1. decomposition of adsorbed Rh(acac)3 to adsorbed Rh(acac)2 and adsorbed acetylacetonate on the rhodium (111) surface precovered with 11.4 aluminum atoms per square nanometer, 1.57 nm² cell, acac: acetylacetonate: rev-vdW-DF2 (remark: this method missed its lab check on clean surfaces' barriers; the layer has a lower arrangement that the search missed; the barrier may be far too high, as the path may not begin at the reactant's lowest pose; the search may have missed a lower arrangement of the layer; the path may rise further; only an estimate, as no saddle converged; further bonds break past the saddle) E_TS relative to the gas-phase reactant -0.40 eV
2. α-cristobalite SiO2(101) surface with 4.9 OCH3 groups per nm², etch step (*O)3Si(OCH3) + H2O(g) → (*O)2Si(OCH3)(OH) + *OH (H2O breaking the Si-O back bond), 1.63 nm² surface cell: r2SCAN+rVV10 (remark: charges from the smooth valence density) partial charge (Bader) on the reacting silicon at the transition state 3.24 e, partial charge (Bader) on the reacting hydrogen at the transition state 0.66 e
3. hexagonal NV [P-6m2, no. 187], Na at the vanadium position: optB86b-vdW on r2SCAN geometries (remark: not checked against measurements; a structure wasn't relaxed in its final electronic state) heat of solution of sodium (references: bulk Na and bulk V) 5.38 eV
4. clean (110) surface of Ta, reaction F* + H* → HF (ligand's removal by adsorbed hydrogen; following HF → F* + H*), 1.23 nm² surface cell: rev-vdW-DF2//r2SCAN+rVV10 (remark: not checked against measurements) ΔE‡ 2.59 eV, reverse activation energy from the adsorbed products 0.02 eV, E_a,overall incl. desorption (largest energy increase from any state to a later one) 2.86 eV
5. β-ZrF4(-111), ligand transfer F* + Al(CH3)3 → CH3* + AlF(CH3)2, which hands CH3 to a top Zr atom (originally bonded to 6 F), 1.80 nm² cell: transition-state theory on rev-vdW-DF2//r2SCAN+rVV10 (remark: r2SCAN+rVV10 missed its lab check on barriers; a higher saddle may lie on the way; a lower path may exist; the products lie above the transition state) log10 of the rate per empty site in s⁻¹ for gas-phase reactant at 1 Torr crossing the barrier at 150 °C 2.5, log10 of the rate per empty site in s⁻¹ for gas-phase reactant at 1 Torr crossing the barrier at 250 °C 2.0, log10 of the rate per empty site in s⁻¹ for gas-phase reactant at 1 Torr crossing the barrier at 350 °C 1.7, log10 of the rate coefficient in s⁻¹ for crossing the activation barrier from the adsorbed state, 150 °C 8.6, log10 of the rate coefficient in s⁻¹ for crossing the activation barrier from the adsorbed state, 250 °C 9.4, log10 of the rate coefficient in s⁻¹ for crossing the activation barrier from the adsorbed state, 350 °C 9.9
6. cubic RuTi [Pm-3m, no. 221], Rh at the Ru position, chemical-potential range limited by precipitation of the pure elements or by vacancies forming spontaneously, without other compounds as competing phases: PBEsol on r2SCAN geometries (remark: not checked against measurements) heat of solution of bulk rhodium at the Ru-rich limit -0.09 eV, heat of solution of bulk rhodium at the Ti-rich limit -1.60 eV
7. amorphous gallium zinc oxide with an atomic Ga:Zn ratio of 5:1, O atom (bonded to 2 Ga at 1.79 to 1.83 Å), melt-quench model no. 5, without defects: LAK on r2SCAN geometries (remark: such values missed their lab check; a learned potential made the glass) electric quadrupole coupling constant C_Q of the O-17 nucleus -4.68 MHz
8. the reaction CHC* → CH* + C* on Mo/Si-terminated tetragonal MoSi2(110): harmonic transition-state theory on r2SCAN+rVV10//rev-vdW-DF2 (remark: the same calculation in rev-vdW-DF2 missed its lab check on barriers) log₁₀ of the forward rate constant k_f (s⁻¹) at 200 °C 1.6, log₁₀ of the forward rate constant k_f (s⁻¹) at 300 °C 3.6, log₁₀ of the forward rate constant k_f (s⁻¹) at 400 °C 5.0, log10(k_rev/s⁻¹) at 300 °C, per site at unit coverages -7.0
9. monoclinic Al3N4Y [Cm, no. 8], K at the Al position, ordered alloy, 2a site coordinated by 4 N at an average distance of 1.95 Å, under the growth conditions most favorable for this defect, Δμ_K = 0 eV and Δμ_Al = -2.23 eV relative to the elemental phases: r2SCAN with HSE06 band edges (remark: the host itself is unstable; the chemical potentials are unsure; not checked against measurements) formation energy E_f of the defect with charge -2 for a Fermi level at the top of the valence band 7.54 eV, defect formation energy at mid-gap 3.83 eV
10. gas-phase abstraction Ru(cymene)(tmm) + F → Ru(cyclo[C(C(CH3)2)CHCHC(CH3)CHCH])(tmm) + HF, cymene: p-cymene, tmm: trimethylenemethane: transition-state theory with Eckart tunneling on PBE0-D3(BJ)//ωB97X-D3(BJ) (remark: not checked against measurements; in ωB97M-V at 300 °C it's limited by collisions, so only an upper bound; overstated, as the saddle lies below the reactants) log₁₀ of the rate coefficient in cm³ molecule⁻¹ s⁻¹ at 100 °C in the high-pressure limit -9.3, log₁₀ of the rate coefficient in cm³ molecule⁻¹ s⁻¹ at 200 °C in the high-pressure limit -9.2, log₁₀ of the rate coefficient in cm³ molecule⁻¹ s⁻¹ at 300 °C in the high-pressure limit -9.2, log₁₀ of the rate coefficient in cm³ molecule⁻¹ s⁻¹ at 400 °C in the high-pressure limit -9.2
11. HfSiO4 [I41/amd], Al on Si's site next to Si on Hf's site, charge 0, spin 1/2, about C1 symmetry, nucleus: O with 1 Si at 1.64 Å and 1 Hf at 2.12 Å, 2.18 Å from the atom with the most spin: hybrid DFT (HSE06) (remark: a lower, rearranged state exists) isotropic part of the ¹⁷O hyperfine tensor -88.9 MHz, ¹⁷O anisotropic hfi parameter (A∥ − a)/2 -71.6 MHz, nuclear quadrupole coupling constant of ¹⁷O 6.89 MHz, η 0.79, atomic spin population (Voronoi partitioning) 0.435 electrons, atomic s spin population ρ_s (PAW sphere) 0.014 electrons
12. 2H-phase MoTe2 (P63/mmc) with 2.08% Ge-for-Te substitution (dopant concentration 5.4×10²⁰ cm⁻³), neutral dopants periodically arranged in the layered bulk, cell fixed to the undoped r2SCAN+rVV10 one, spin-orbit interaction omitted: LAK on r2SCAN+rVV10 geometries (remark: not checked against measurements) E(lowest split CBM level, doped) − E_CBM(undoped) -0.011 eV, unfolded spectral weight of the lowest component of the split conduction band minimum 80 %, energy of the second-lowest split conduction-band-edge level in the doped crystal relative to the undoped edge 0.057 eV, spectral weight of the first excited sublevel of the split conduction band minimum (CBM) 10 %
13. bare NiSi(010), in the setting Pnma, whose b is the shortest axis, N atom (in C6H18N3Sn; bonded to 2 C and Sn, and to Si of the surface; N-C 1.48 to 1.49 Å, N-Sn 2.39 Å, N-surface Si 1.86 Å) of reacted Sn(NMe2)4 (split into C6H18N3Sn (on Ni and Si) and C2H6N (on Si)), coverage 0.44 per nm²: r2SCAN on r2SCAN+rVV10 geometries (remark: the thin slab distorts; the surface is metastable, as it has a lower form; other products may be lower) ground-state q_Bader(N) -1.46 e, N Bader charge (core-hole state, incl. hole charge) -1.31 e, Bader electron gain ΔN of the adsorbate in response to core ionization (overestimates the transferred charge) 0.50
14. SiH2I2(ads) → SiH2I(ads) + I(ads) on Si-terminated tetragonal WSi2(112), CH3-precovered at 4.8 nm⁻², surface cell area 1.24 nm²: RPBE//rev-vdW-DF2 (remark: the barrier may be too high, as the path starts above the reactants' lowest state; the surface itself rearranges; the layer rearranges into a higher form than its reference, and a lower one may exist; it binds differently on the clean surface) transition-state destabilisation relative to the clean surface, both energies referenced to the gas (positive = less stable) 1.91 eV
15. sinoite (N2OSi2), P at the Si position next to P at the Si position, charge +1, spin 1/2, about C1 symmetry, nucleus: O with 1 P at 1.50 Å, 2.22 Å from the atom with the most spin: r2SCAN on HSE06 geometries (remark: this charge is never the stable one; in a test radical the isotropic part was over 25% off the all-electron value) isotropic part of the ¹⁷O hyperfine tensor -242 MHz, ¹⁷O anisotropic hfi parameter (A∥ − a)/2 -24.7 MHz
16. a free-standing (101) film of 6 cation layers cut from tetragonal (P42/nmc) Hf0.5Zr0.5O2, indexed on a 3.6 × 3.6 × 5.2 Å cell, Hf and Zr in alternate planes, with 2 H2O taken up on each face, doped with 1 Ti for Hf per 45 Å² cell, dopants in the middle layers: PBEsol on r2SCAN+rVV10 geometries (remark: not checked against measurements; the doped film is only metastable; sensitive to the arrangement of H; its sign can depend on which middle layer the dopants took) vacuum-level shift on doping at the face where the level was initially higher minus that at the face where it was initially lower -0.02 eV